Simulation summary

Calculations on Ti8Co2Bi [No. 12] with r²SCAN yield a states at the Fermi level of 0.81 per eV per atom. With r2SCAN+U, we obtain for CuFeCr2O7 [No. 1] a site moments (Cu) of 0.66 μB and a site moments (Fe) of 3.89 μB. With r2SCAN+rVV10, we obtain for TlInCl2 [No. 99] an electron effective mass of 0.39 electron masses. With r²SCAN, we obtain for VZn2Al8 [C2/m] a magnetic moment of 0.00 μB per atom. With r²SCAN, we obtain for BaPt2Al [No. 166] a colour CIELAB (L*) of 78, a colour CIELAB (a*) of 4, a colour CIELAB (b*) of 4 and a colour CIELAB (C*) of 6. Calculations on CaLuCuSeS2 [No. 63] with HSE06 yield a calculated least direct gap of 2.21 eV and a calculated band gap with spin-orbit coupling of 2.09 eV. Calculations on Hf3Si [No. 139] with r²SCAN yield an electrons per atom (filled shells, Hf 5d) of 3.1, a band centre from the Fermi level (filled shells, Hf 5d) of -2.05 eV, an electrons per atom (filled shells, Si 3p) of 3.0 and a band centre from the Fermi level (filled shells, Si 3p) of -3.42 eV. With r²SCAN, we obtain for TiPtCu2Zn [P21/m] a reflectance (450 nm) of 50 %, a reflectance (550 nm) of 53 %, a reflectance (633 nm) of 58 % and a reflectance (650 nm) of 58 %. Calculations on RbFeF4 [No. 57] with r2SCAN+U yield a density of 3.93 g/cm³. Calculations on Hf2Co2Pd [No. 127] with r²SCAN yield a field gradient Vzz (Hf) of 13.7 ×10²¹ V/m², a field gradient's asymmetry (Hf) of 0.02, a quadrupole coupling size (Hf) of 1116 MHz, a highest NQR line (Hf) of 239 MHz, a field gradient Vzz (Co) of 3.71 ×10²¹ V/m² and a field gradient's asymmetry (Co) of 0.52. With r2SCAN shifted to the HSE06 gap, we obtain for CsTlRhF6 [No. 149] a refractive index at long wavelengths of 2.86, an electronic permittivity of 8.17, a birefringence at long wavelengths of 1.657, a birefringence at 589 nm of 1.171, an onset of direct absorption at 1 per μm of 0.97 eV and a calculated onset above band gap of 0.00 eV. With r²SCAN, we obtain for AgCuNp2O8 [No. 2] a magnetic moment of 0.00 μB per atom. Calculations on Ti2Fe3Ga [P63/mmc] with r²SCAN yield a log moment slope with log volume of 1.64 and a hydrostatic bulk modulus of 140 GPa. With r²SCAN, we obtain for KCoRhSe3 [P21/m] a largest spin moment within a sphere of 2.17 μB. Calculations on CoRuZnSn [F-43m] with r²SCAN yield a bulk modulus of 163 GPa. With r²SCAN, we obtain for Mg3Ir2In [No. 65] an electrons per atom (filled shells, Ir 5d) of 8.5, a band centre from the Fermi level (filled shells, Ir 5d) of -2.24 eV, an electrons per atom (filled shells, In 5s) of 1.4, a band centre from the Fermi level (filled shells, In 5s) of -6.50 eV, an electrons per atom (filled shells, In 5p) of 3.1 and a band centre from the Fermi level (filled shells, In 5p) of -3.28 eV. Calculations on BaBiTeO6 [No. 149] with r²SCAN yield a plasma frequency of 0.76 eV, a rms Fermi velocity of 1.32 ×10⁵ m/s, a resistivity times mean free path of 150 ×10⁻¹⁶ Ω m², a lowest plasma frequency of 0.48 eV, a highest plasma frequency of 0.86 eV and a resistivity times mean free path along best axis of 118 ×10⁻¹⁶ Ω m². With r2SCAN+U, we obtain for CsGaVF6 [No. 149] a magnetic moment of 0.00 μB per atom. With r²SCAN, we obtain for ScCo4Al [No. 216] a mean Bader charge (Sc) of 1.51 e, a mean Bader charge (Co) of -0.62 e and a mean Bader charge (Al) of 0.98 e. With r2SCAN+rVV10, we obtain for ZrSnPo [No. 129] a reflectance (450 nm) of 49 %, a reflectance (550 nm) of 49 %, a reflectance (633 nm) of 51 % and a reflectance (650 nm) of 51 %. Calculations on CrN6H18I7 [No. 12] with r2SCAN+U+rVV10 yield a hole mass (along a) of 1.1 m_e, a hole mass (along b) of 1.9 m_e and a hole mass (normal to the ab plane) of 23 m_e. With r²SCAN, we obtain for Ba2SnGe [P21/m] a volume of 36.6 Å³ per atom. With r2SCAN+rVV10, we obtain for SrAgSb2 [No. 62] a mean Bader charge (Sr) of 1.39 e, a mean Bader charge (Ag) of -0.20 e and a mean Bader charge (Sb) of -0.59 e. Calculations on Al [No. 139] with r²SCAN yield an interband ε2 (0.5 eV) of 37, an interband ε2 (0.75 eV) of 20, an interband ε2 (1 eV) of 24, an interband ε2 (1.25 eV) of 73, an interband ε2 (1.5 eV) of 39 and an interband ε2 (2 eV) of 13.